Relaxed structures from a DFT study of the gas-phase silylation Ta((CH3)3CN)(N(CH3)2)3 + SiH2Cl2 → Ta((CH3)3CN)(N(CH3)2)2(SiHCl2) + HN(CH3)2

They can include metastable forms and fragments. Learned potentials proposed many of the starting structures.

A free molecule (8 C, 2 Cl, 22 H, 3 N, 1 Si and 1 Ta atoms, singlet), relaxed in ωB97X-D3(BJ):
37
pbc="F F F"
Ta 0.122 -0.359 0.662
C 0.342 2.733 -1.92
H 1.39 2.781 -1.585
H -0.285 3.237 -1.168
H 0.255 3.281 -2.872
C -0.097 1.271 -2.089
C 0.811 0.557 -3.102
H 1.857 0.579 -2.759
H 0.504 -0.495 -3.211
H 0.754 1.042 -4.09
C -1.558 1.205 -2.557
H -2.218 1.693 -1.823
H -1.685 1.711 -3.528
H -1.873 0.156 -2.669
N 0.032 0.596 -0.821
C -2.906 -0.82 0.589
H -3.659 -0.196 1.106
H -2.722 -0.395 -0.405
H -3.331 -1.832 0.458
N -1.666 -0.882 1.351
C -1.87 -1.44 2.679
H -2.251 -2.476 2.619
H -0.928 -1.466 3.249
H -2.594 -0.84 3.26
C 1.876 -0.618 2.977
H 2.898 -1.035 2.986
H 1.726 -0.043 3.91
H 1.191 -1.485 2.995
N 1.654 0.195 1.789
C 2.62 1.267 1.64
H 3.648 0.866 1.57
H 2.406 1.84 0.728
H 2.587 1.957 2.504
Cl -0.786 -3.203 -1.694
Si 0.782 -2.585 -0.478
H 1.995 -2.759 -1.314
Cl 0.977 -4.037 1.016

The products' complex (10 C, 2 Cl, 29 H, 4 N, 1 Si and 1 Ta atoms, singlet), relaxed in ωB97X-D3(BJ):
47
pbc="F F F"
Ta -0.161 -0.449 0.362
C 0.357 1.422 -3.101
H 0.252 0.397 -3.49
H 0.22 2.132 -3.934
H 1.382 1.539 -2.717
C -0.671 1.674 -1.987
C -2.092 1.526 -2.549
H -2.838 1.696 -1.757
H -2.238 0.513 -2.955
H -2.272 2.254 -3.357
C -0.485 3.081 -1.399
H 0.527 3.195 -0.98
H -0.63 3.855 -2.17
H -1.213 3.255 -0.59
N -0.461 0.698 -0.946
C 2.815 0.673 0.035
H 2.234 1.445 -0.484
H 3.841 0.645 -0.37
H 2.852 0.931 1.102
N 2.143 -0.629 -0.118
C 2.916 -1.706 0.525
H 3.92 -1.799 0.078
H 3.028 -1.482 1.593
H 2.392 -2.665 0.414
C -3.197 -1.141 0.015
H -3.515 -2.153 -0.302
H -3.056 -0.528 -0.882
H -4.021 -0.706 0.612
N -1.97 -1.188 0.784
C -2.098 -2.013 1.973
H -2.835 -1.583 2.678
H -1.139 -2.091 2.51
H -2.412 -3.044 1.726
C 0.34 1.752 2.515
H -0.292 1.879 3.417
H 1.332 2.192 2.748
H -0.109 2.344 1.704
N 0.441 0.362 2.126
C 1.014 -0.47 3.159
H 0.416 -0.443 4.092
H 2.049 -0.169 3.425
H 1.058 -1.528 2.841
Cl 1.439 -2.883 -2.482
Si -0.12 -2.643 -1.072
H -1.32 -2.987 -1.879
H 2.096 -0.849 -1.111
Cl 0.081 -4.31 0.2
